DFT results

According to r2SCAN+rVV10 with HSE06 band edges, WSe2 on ZrS3 (remark: this method failed a lab check: barrier for holes) has a valence band discontinuity ΔE_v (positive if higher in ZrS3) of -1.35 eV.
According to r2SCAN, a (01-11)-oriented BaSrPb6 surface (space group P3m1) has a surface energy of 0.4 J/m^2.
At the r2SCAN level, an amorphous SiO2/HfO2 stack with an oxide layer whose cations are 75% aluminum and 25% radium (remark: a learned potential made the glass) shows a thickness gain of 2.42 Å and a (E − E_crystalline oxide) per cation of -0.195 eV.
According to r2SCAN+rVV10, a film of Li2PdO2(011) on MoSe2(0001) has a work of separation (WoS) of 0.454 J/m^2, a shortest film–substrate distance of 2.67 Å and an interface dipole potential of -0.469 eV.
At the r2SCAN+rVV10 level, I4/mmm Ba2ZrO4(001) on F-43m TiPtSn(110) shows a work of separation (WoS) of 1.47 J/m^2, a shortest film–substrate distance of 1.87 Å and an interface dipole potential of -4.07 eV.
At the r2SCAN+rVV10 level, a film of AlP(100) on TiO2(112) [I41/amd] shows a work of separation (WoS) of 2.09 J/m^2, a shortest film–substrate distance of 1.80 Å and an interface dipole potential of 1.02 eV.
According to r2SCAN+D4, BiGeTe3 (space group P-31m) has a calculated band gap of 0.6 eV.
According to HSE06 with spin–orbit coupling, GaSb/Hg0.375Mg0.625Se on GaSb(110) has a valence band discontinuity ΔE_v (positive if higher in GaSb) of 1.55 eV, a calculated band gap E_g of GaSb of 0.593 eV and a calculated band gap E_g of Hg0.375Mg0.625Se of 1.61 eV.
At the r2SCAN+rVV10 level, Pmmn Cu3Al(001) on R-3c IrF3(0001) shows a shortest film–substrate distance of 1.74 Å and an interface dipole potential of -1.84 eV.
According to r2SCAN+rVV10, a film of NbAs(101) on Ti2AlC(0001) has a work of separation (WoS) of 4.11 J/m^2, a shortest film–substrate distance of 2.31 Å and a CPD of 0.541 eV.
According to r2SCAN+rVV10, a film of ZrGeO4(001) on NdBO3(101) has a work of separation (WoS) of 1.41 J/m^2, a shortest film–substrate distance of 1.59 Å and an interface dipole potential of 1.50 eV.
According to r2SCAN+rVV10 with HSE06 band edges, a Mg3Nb6O11(01-12)/cubic CdS(110) stack has a valence band discontinuity ΔE_v (positive if higher in Mg3Nb6O11) of 1.64 eV and a conduction band discontinuity ΔE_c (positive if higher in Mg3Nb6O11) of 0.707 eV.
At the r2SCAN+rVV10 level, a film of TiSe2(0001) on RbCl(100) (remark: this method failed a lab check: work of separation) shows a work of separation (WoS) of 0.215 J/m^2.
At the r2SCAN+rVV10 level, Pm-3m MgAg(110) on Im-3m Nb(110) shows a work of separation (WoS) of 3.07 J/m^2, a shortest film–substrate distance of 2.90 Å and a CPD of -0.511 eV.
According to r2SCAN+rVV10, a film of WN(0001) on CuGaSe2(103) has a shortest film–substrate distance of 2.51 Å and an interface dipole potential of 0.0520 eV.
At the r2SCAN level, D022 NbAl3 (space group I4/mmm) shows a bulk modulus B of 136 GPa.